DFT (r2SCAN) predicts that RhCu in Amm2 has a formation energy of 0.09 eV/atom.